Calculated properties

Formula & Space group & Case & Theory & Remark & Result \\
\hline
clean (111) surface of iridium & - & N atom (bonded to 2 C and Hf, and to Ir of the surface; one of 3 alike) of intact adsorbed HfCp(NMe2)3, adsorption density 0.98 nm⁻² & RPBE ΔSCF on r2SCAN+rVV10 geometries & not checked against measurements & N 1s core-level shift relative to N bonded to 2 C and Hf in gas-phase HfCp(NMe2)3, with the work function of the adsorbate-free surface added 1.31 eV \\
a-SiO$_2$ (4.1 Si-CH$_3$/nm²) & - & N atom (in a molecule with no bond to the surface; bonded to 2 C and Zr; one of 4 alike) of intact adsorbed Zr(NMe2)4, adsorption density 0.69 nm⁻² & HSE06 ΔSCF on r2SCAN+rVV10 geometries & not checked against measurements; one small patch, and a learned potential made the glass & N 1s core-level shift relative to N bonded to 2 C and Zr in gas-phase Zr(NMe2)4 -0.67 eV \\
clean (110) surface of molybdenum & - & N atom (in H3N2; bonded to H and N, and to 2 Mo of the surface) of the adsorbed product of the step N2H4 → NHNH2* + H* (N2H4 dissociates at a bond to H), adsorption density 0.89 nm⁻² & RPBE ΔSCF on r2SCAN+rVV10 geometries & not checked against measurements; the product may have lower forms & N 1s core-electron binding energy shift (ΔCEBE) from N attached to 2 H and another N in an isolated N$_2$H$_4$ molecule, with the adsorbate-free slab's work function added -2.22 eV \\
wurtzite GaN & P63mc & interstitial H, charge +1, atom: N with 1 H at 1.01 Å and 3 Ga at 1.95 Å, 1.0 Å from the defect & PBEsol ΔSCF on r2SCAN geometries & such values missed their lab check & N 1s BE shift vs. pristine crystal 1.17 eV \\
clean (110)-oriented InP surface & - & N atom (in C2H6N; bonded to 2 C, and to In of the surface) of the adsorbed product of the step SiMe3(NMe2) → SiMe3* + NMe2*, adsorption density 0.68 nm⁻² & r2SCAN ΔSCF on r2SCAN+rVV10 geometries & not checked against measurements; the product may have lower forms & N 1s binding energy shift vs. N bound to 2 C and Si in gas-phase DMATMS -2.05 eV; initial-state term of the nitrogen 1s core-level shift (CLS), taking nitrogen bonded to 2 C and Si in an isolated (CH₃)₃SiN(CH₃)₂ molecule as zero 0.21 eV; N 1s final-state shift relative to N bonded to 2 C and Si in gas-phase DMATMS -2.26 eV \\
pristine monoclinic HfO$_2$(-111) & - & N atom (in C2H6N; bonded to 2 C, and to Hf of the surface) of the adsorbed product of the step Hf(NMe2)4 → Hf(NMe2)3* + NMe2*, adsorption density 0.76 nm⁻² & HSE06 ΔSCF on r2SCAN+rVV10 geometries & not checked against measurements; the product may have lower forms & N 1s binding energy minus that of N bonded to 2 C and one Hf in Hf(NMe2)4 gas -0.93 eV \\
H/Ru(0001) (1 ML, fcc hollow) & - & N atom (in C6H16N, which has no bond to the surface; bonded to H and 3 C) of reacted NEt3 (turned into C6H16N (with H from the slab, with no bond to the surface)), adsorption density 0.99 nm⁻² & PBEsol ΔSCF on r2SCAN+rVV10 geometries & not checked against measurements; other products may be lower; the hole is probably overscreened in this small cell; a charge-transfer final state, so the main line may lie higher & core-level N 1s binding-energy shift (relative to N bonded to 3 C in gaseous NEt3, after adding the adsorbate-free surface's work function) 3.41 eV \\
β-Si$_3$N$_4$ & P6$_3$/m & Cd on the Si site, charge -2, atom: N with 2 Si at 1.63 to 1.64 Å and 1 Cd at 2.07 Å, 2.1 Å from the defect & PBEsol ΔSCF on r2SCAN geometries & such values missed their lab check & ΔE$_B$(N 1s) relative to the same site in the perfect lattice -2.49 eV; N 1s binding energy minus its site-averaged value in the defect-free lattice -2.39 eV \\
F-terminated Si(100)-(2×1) (one F per dimer atom) & - & N atom (bonded to 2 H and N; donating an H bond to F) of intact adsorbed N2H4, adsorption density 0.85 nm⁻² & HSE06 ΔSCF on r2SCAN+rVV10 geometries & not checked against measurements & N 1s binding energy shift relative to N bonded to 2 H and N in gas-phase N$_2$H$_4$ 0.49 eV \\
alpha-Al$_2$O$_3$ & - & C on the Al site paired with N on the O site, charge 0, atom: N with 1 C at 1.29 Å and 3 Al at 1.94 to 2.14 Å, part of the defect & PBEsol ΔSCF on r2SCAN geometries & such values missed their lab check & N 1s core-level binding energy shift relative to substitutional N on the O site in charge state -1 3.26 eV \\
wurtzite AlN & - & C on the Al site, charge +1, atom: N with 1 C at 1.59 Å and 3 Al at 2.00 Å, 1.6 Å from the defect & r2SCAN ΔSCF & such values missed their lab check & N 1s BE shift vs. pristine crystal 1.55 eV; initial-state component of the nitrogen 1s XPS chemical shift, referenced to the defect-free host 1.80 eV; screening contribution to the N 1s binding-energy shift with respect to the pristine crystal -0.25 eV \\
amorphous InGaZnO4 with 6.9 OH per nm² & - & N atom (in C6H18HfN3; bonded to 2 C and Hf, and to Ga of the surface) of the adsorbed product of the step O-H* + Hf(NMe2)4 → O-Hf(NMe2)3* + HNMe2, coverage 0.86 per nm² & PBEsol ΔSCF on r2SCAN+rVV10 geometries & not checked against measurements; one small patch, and a learned potential made the glass; the surface is metastable, as it has a lower form; the product may have lower forms & N 1s binding energy minus that of N bonded to 2 C and one Hf in Hf(NMe2)4 gas 0.37 eV \\
SiO$_2$-covered Si$_3$N$_4$ (model 2) & - & N atom (bonded to 3 Si at 1.71 to 1.78 Å; 1.8 Å from the defect's centre; 0.6 Å into the amorphous Si3N4 from the interface) at a Si dangling bond (backed by three N) (charge 0; spin moment 1 μB; 2.3 Å into the amorphous Si3N4 from the interface) in a stack & HSE06 ΔSCF & atoms' shifts narrowly missed their lab check; one small model of the interface; the mean of any spin-split line & core-level shift (CLS) of N 1s from its mean binding energy inside the pristine (defect-free) amorphous Si$_3$N$_4$ 0.35 eV \\
clean (110)-oriented RuAl surface & - & N atom (bonded to 2 C and Zr, and to Al of the surface) of intact adsorbed ZrCp(NMe2)3, adsorption density 1.00 nm⁻² & RPBE ΔSCF on r2SCAN+rVV10 geometries & not checked against measurements & N 1s CLS vs. N bonded to 2 C and Zr in gaseous tris(dimethylamido)cyclopentadienylzirconium(IV), aligned to the vacuum level by adding the adsorbate-free slab's work function 0.13 eV \\